Computed values

the reaction SiF2N(CH3)2* → SiFN(CH3)2* + F* on Si-terminated IrSi(011) (axes b < a < c)
functional: optB88-vdW//rev-vdW-DF2
remark: not checked against measurements
reaction energy (each species adsorbed separately): -0.18 eV